DFT results

crystal	space group	system	theory	remark	result
rutile GeO2	P42/mnm	Cu on Ge's site, charge -2, spin 1/2, about C2h symmetry, nucleus: O with 2 Ge at 1.82 to 1.83 Å and 1 Cu at 1.95 Å, 1.95 Å from the atom with the most spin, mean of 2 alike	HSE06	-	smallest-magnitude principal value of the ¹⁷O hyperfine tensor -44.1 MHz; ¹⁷O HFC principal value Aii (second largest in magnitude) -44.4 MHz; largest-magnitude principal value of the ¹⁷O hyperfine tensor -75.9 MHz; A_iso^core(¹⁷O) 7.37 MHz
HfO₂/SiO₂ on Si₀.₇₅Ge₀.₂₅(001) pseudomorphically strained to Si	-	Ge atom (bonded to 3 Si at 2.38 to 2.44 Å; 2.1 Å from the defect's centre; 3.1 Å into the Si0.75Ge0.25 from the Si0.75Ge0.25/SiO2 interface at the channel's upper face) at a Si vacancy (charge -2; 1.7 Å into the Si0.75Ge0.25 from the Si0.75Ge0.25/SiO2 interface at the channel's upper face) in a stack	HSE06 ΔSCF	atoms' shifts narrowly missed their lab check; one small model of the interface; the alloy is an ordered stand-in; atoms move off their sites	XPS binding-energy shift of Ge 2p from the same atom's defect-free value -1.49 eV
hydrogenated amorphous SiC with 42 atomic percent hydrogen (simulated as Si₄₀C₄₄H₆₀)	-	reaction Si-CH3 + HBr → Si-Br + CH4 of one molecule with one Si-CH3 bond, at a representative 1.89 Å Si–C bond, with the attacked Si coordinated by 4 C, and the leaving C by 3 H and 1 Si at 111°, 111° and 112° to that bond	PBE0-D3(BJ) on r²SCAN+rVV10 geometries	barely checked against measurements; the glass is a bond-switching model; probably about 0.2 eV too low, to judge by coupled cluster on molecules	energy of the activated complex relative to the free gas and the bare glass 1.40 eV; ETS − E(lowest state of the molecule beside the bond) 0.74 eV
a regular Si-Si bond near the interface of SiO2 on relaxed Si0.25Ge0.75(001)	-	0.7 Å into the Si0.25Ge0.75 from interface 2, total charge 0, reaction: Si-Si + H2O → Si-OH + H-Si	RPBE	one path at one site in one model; the bonds that change differ from those named; the reactants have a lower arrangement; not checked against measurements	activation energy of the forward reaction 1.67 eV; energy change of the reaction (products minus reactants) 0.31 eV